{"formula": "Sr2Pd3GaSi4", "sg": "P-4m2, no. 115", "xc": "DFT-r2SCAN", "hyperbolic window width [eV]": 0.00, "⟨ε2^inter⟩ (800–2500 nm)": 34}
{"formula": "LaAg2Al2", "sg": "P4/nmm, no. 129", "xc": "DFT-r2SCAN", "hyperbolic window width [eV]": 0.00, "⟨ε2^inter⟩ (800–2500 nm)": 29}
{"formula": "SrNi4Ga2", "sg": "I4/mcm, no. 140", "xc": "DFT-r2SCAN", "hyperbolic window width [eV]": 0.00, "⟨ε2^inter⟩ (800–2500 nm)": 37}
{"formula": "Y6Ru5Pd", "sg": "Immm, no. 71", "xc": "DFT-r2SCAN", "hyperbolic window width [eV]": 0.00, "⟨ε2^inter⟩ (800–2500 nm)": 24}
{"formula": "SrNiCu2Ga4", "sg": "R-3m", "xc": "DFT-r2SCAN", "hyperbolic window width [eV]": 0.41, "⟨ε2^inter⟩ (800–2500 nm)": 25}
{"formula": "Y5SiS4", "sg": "I4/m", "xc": "DFT-r2SCAN", "hyperbolic window width [eV]": 0.00, "⟨ε2^inter⟩ (800–2500 nm)": 5.3}
{"formula": "Ca3Mg3In2Ga", "sg": "P-62m, no. 189", "xc": "DFT-r2SCAN", "hyperbolic window width [eV]": 0.00, "⟨ε2^inter⟩ (800–2500 nm)": 28}
{"formula": "CaY4Au5", "sg": "P4/mmm, no. 123", "xc": "DFT-r2SCAN", "hyperbolic window width [eV]": 0.00, "⟨ε2^inter⟩ (800–2500 nm)": 29}
{"formula": "NiPtGa6", "sg": "C2/m", "xc": "DFT-r2SCAN", "hyperbolic window width [eV]": 0.00, "⟨ε2^inter⟩ (800–2500 nm)": 48}
{"formula": "Y2Ir7", "sg": "R-3m, no. 166", "xc": "DFT-r2SCAN", "hyperbolic window width [eV]": 0.00, "⟨ε2^inter⟩ (800–2500 nm)": 65}
{"formula": "Zr5Pd", "sg": "Cmmm, no. 65", "xc": "DFT-r2SCAN", "hyperbolic window width [eV]": 0.00, "⟨ε2^inter⟩ (800–2500 nm)": 56}
{"formula": "Hf4GeAs3", "sg": "P-3m1, no. 164", "xc": "DFT-r2SCAN", "hyperbolic window width [eV]": 0.00, "⟨ε2^inter⟩ (800–2500 nm)": 27}
{"formula": "ScZrPd2", "sg": "P4/mmm, no. 123", "xc": "DFT-r2SCAN", "hyperbolic window width [eV]": 0.00, "⟨ε2^inter⟩ (800–2500 nm)": 22}
{"formula": "BaPd2Si2", "sg": "C2/m, no. 12", "xc": "DFT-r2SCAN", "hyperbolic window width [eV]": 0.00, "⟨ε2^inter⟩ (800–2500 nm)": 14}
{"formula": "Sr3Pt7Zn2", "sg": "R-3m, no. 166", "xc": "DFT-r2SCAN", "hyperbolic window width [eV]": 0.00, "⟨ε2^inter⟩ (800–2500 nm)": 38}
{"formula": "La2RhGa10", "sg": "I4/mmm, no. 139", "xc": "DFT-r2SCAN", "hyperbolic window width [eV]": 0.00, "⟨ε2^inter⟩ (800–2500 nm)": 46}
{"formula": "TiNbAl2", "sg": "P4/mmm, no. 123", "xc": "DFT-r2SCAN", "hyperbolic window width [eV]": 0.00, "⟨ε2^inter⟩ (800–2500 nm)": 35}
{"formula": "Au3In2", "sg": "P-3m1, no. 164", "xc": "DFT-r2SCAN", "hyperbolic window width [eV]": 0.00, "⟨ε2^inter⟩ (800–2500 nm)": 41}
{"formula": "L10 PdAu", "xc": "DFT-r2SCAN", "hyperbolic window width [eV]": 0.00, "⟨ε2^inter⟩ (800–2500 nm)": 25}
{"formula": "Cu7Ag", "sg": "P-1, no. 2", "xc": "DFT-r2SCAN", "hyperbolic window width [eV]": 0.00, "⟨ε2^inter⟩ (800–2500 nm)": 1.5}
{"formula": "LaSc2MgPd4", "sg": "R-3m, no. 166", "xc": "DFT-r2SCAN", "hyperbolic window width [eV]": 0.00, "⟨ε2^inter⟩ (800–2500 nm)": 51}
{"formula": "Y3Mg9Ag2", "sg": "Immm, no. 71", "xc": "DFT-r2SCAN", "hyperbolic window width [eV]": 0.00, "⟨ε2^inter⟩ (800–2500 nm)": 43}
{"formula": "La2MgRh3Ga4", "sg": "P-4m2, no. 115", "xc": "DFT-r2SCAN", "hyperbolic window width [eV]": 0.00, "⟨ε2^inter⟩ (800–2500 nm)": 43}
{"formula": "Ta3Mo8", "sg": "C2/m, no. 12", "xc": "DFT-r2SCAN", "hyperbolic window width [eV]": 0.00, "⟨ε2^inter⟩ (800–2500 nm)": 38}
{"formula": "BaMg2Ag4Zn", "sg": "R-3m, no. 166", "xc": "DFT-r2SCAN", "hyperbolic window width [eV]": 0.00, "⟨ε2^inter⟩ (800–2500 nm)": 37}
{"formula": "CaZn5", "sg": "Cmcm", "xc": "DFT-r2SCAN", "hyperbolic window width [eV]": 0.00, "⟨ε2^inter⟩ (800–2500 nm)": 38}
{"formula": "Ni2RhPt", "sg": "P4/mmm, no. 123", "xc": "DFT-r2SCAN", "hyperbolic window width [eV]": 0.00, "⟨ε2^inter⟩ (800–2500 nm)": 52}
{"formula": "Ca2Mg3Ag4", "sg": "Cmce, no. 64", "xc": "DFT-r2SCAN", "hyperbolic window width [eV]": 0.00, "⟨ε2^inter⟩ (800–2500 nm)": 44}
{"formula": "Ca3Ni2Si7", "sg": "Cmmm", "xc": "DFT-r2SCAN", "hyperbolic window width [eV]": 0.00, "⟨ε2^inter⟩ (800–2500 nm)": 31}
{"formula": "Bi5S7", "sg": "C2/m", "xc": "r2SCAN+rVV10", "hyperbolic window width [eV]": 0.00, "⟨ε2^inter⟩ (800–2500 nm)": 8.7}
{"formula": "MgNiCu2", "sg": "I4/mmm, no. 139", "xc": "DFT-r2SCAN", "hyperbolic window width [eV]": 0.00, "⟨ε2^inter⟩ (800–2500 nm)": 29}
{"formula": "CaZn3In", "sg": "Cmme", "xc": "DFT-r2SCAN", "hyperbolic window width [eV]": 0.00, "⟨ε2^inter⟩ (800–2500 nm)": 28}